Calculated properties

crystal, symmetry, theory, transverse speed of sound in a polycrystal [km/s], elastic Debye temperature [K]
GaZnMn4C2, P-6m2, PBEsol, 3.642, 547.9
Ga4RhLaSiGe, P4mm, HISS, 2.346, 296.9
NiCo3La4O10, P-1, MACE-MPA-0 (machine-learned potential), 2.327, 327.0
Sn3Ge2, Imma, PET-OMAD-S (machine-learned potential), 1.927, 206.9
Sc2AsPO6, R3m, PBEsol, 2.866, 396.3
AgAu3Sn4Sb4, P-43m, PBEsol, 0.940, 108.4
PbCoLaGeSi, Imm2, PBEsol, 2.405, 293.6
Ir3Co5RhTi3, P2/m, PBEsol, 3.350, 480.2
AuPd2Sr3Ba, R3m, PET-OMAD-S (machine-learned potential), 1.521, 162.9
AgCdAu6Mn, Cm, PET-OMat-S (machine-learned potential), 1.303, 167.9
InAlZn2La2, Cm, PBEsol, 2.425, 280.0
Fe2W3MnB4, Amm2, SevenNet-l3i5 (machine-learned potential), 2.966, 458.2
SnTiCo2O6, R3, MACE-MPA-0 (machine-learned potential), 3.239, 483.1
AlPtW2Mo3Ti, Pm, r2SCAN, 2.934, 392.2
HgZnMg6Se6Te2, Cm, PET-OMAD-S (machine-learned potential), 1.778, 197.4
NaAgZn2In2S6, Pm, PBEsol, 2.057, 242.7
Zn2Cu4Si2TeSe7, P1, PET-OMAD-S (machine-learned potential), 2.278, 273.6
MnBa3Sb2O6, P-3m1, PBEsol, 2.624, 339.2
SnIn3Ag2Zr2, Fmmm, HSE06, 2.386, 287.7
Zn2AuAg3Mg2Sr2, C2, PET-MAD-S 1.6 (machine-learned potential), 1.603, 189.4
Nb6CoRh, Pm-3, r2SCAN, 3.187, 415.9
WTa2HfC4, Cm, PBEsol, 3.901, 578.0
VMnRbBr6, P312, PBEsol, 1.355, 141.0
HgAgLiBr4, I-4, PBEsol, 0.956, 103.6